formula, space group, case, functional, remark, result
RuMgAs (10-10), No. 189, 11.6 Å slab, GGA-PBEsol, -, density of states within about 0.2 eV of the Fermi level 0.592 states/eV per atom
L12 TaIr3, Pm-3m, -, r²SCAN, -, density of states within about 0.2 eV of the Fermi level 0.315 states/eV per atom; mean Fermi velocity 6.595 10⁵ m/s
Ba2LaO3, -, "(001) film, about 12 Å thick (on the ordered crystal's own axes), with Sr for the outermost Ba", r²SCAN, -, density of states within about 0.2 eV of the Fermi level 0.361 states/eV per atom
layered perovskite VSr2O4, -, -, r²SCAN, -, density of states within about 0.2 eV of the Fermi level 0.291 states/eV per atom; spin polarisation near the Fermi level 97.96 %; largest spin moment on one atom 0.998 μB
Al12Ni (001), No. 204, 7.5 Å slab, MGGAC, doubtful, density of states within about 0.2 eV of the Fermi level 0.308 states/eV per atom
Heusler SnPd2Y (110), -, 4.7 Å slab, GGA-PBEsol, doubtful, density of states within about 0.2 eV of the Fermi level 0.602 states/eV per atom
V2CGe, No. 160, -, GGA-PBEsol, -, density of states within about 0.2 eV of the Fermi level 0.658 states/eV per atom; mean Fermi velocity 3.182 10⁵ m/s; shear modulus (Hill average) 116.9 GPa; Young's modulus (Hill average) 294.1 GPa; elastic constant C11 332.0 GPa; elastic constant C12 123.4 GPa
Co3Mn (100), No. 139, 5.2 Å slab, r²SCAN, -, density of states within about 0.2 eV of the Fermi level 0.760 states/eV per atom; spin polarisation near the Fermi level -57.45 %; largest spin moment on one atom 3.860 μB
Ti5S4, I4/m, "(110) surface, 13.2 Å film", HSE, -, density of states within about 0.2 eV of the Fermi level 0.437 states/eV per atom
AlNiPdHf (11-20), No. 187, 8.3 Å slab, GGA-PBEsol, -, density of states within about 0.2 eV of the Fermi level 0.652 states/eV per atom
Rb3As2, C2/c, -, r2SCAN+SOC, -, density of states within about 0.2 eV of the Fermi level 1.064 states/eV per atom
Ti6Ir5, Cmmm, "(010) surface, 19.0 Å film", HSE, -, density of states within about 0.2 eV of the Fermi level 0.495 states/eV per atom
Bi2AgF8 (110), No. 12, 3.5 Å slab, GGA-PBEsol, -, density of states within about 0.2 eV of the Fermi level 0.426 states/eV per atom
Ti2NbRu3, -, "(110) film, about 9 Å thick ({110} on the underlying cubic axes)", r²SCAN, -, density of states within about 0.2 eV of the Fermi level 0.608 states/eV per atom
Mg2Zn3Al2, C2/m, "(010) surface, 10.2 Å film", HSE, -, density of states within about 0.2 eV of the Fermi level 0.375 states/eV per atom
Ga3RhSc4, -, "thin film exposing the (110) face, t ≈ 9 Å, outermost Ga atoms replaced with Al", HSE, -, density of states within about 0.2 eV of the Fermi level 0.504 states/eV per atom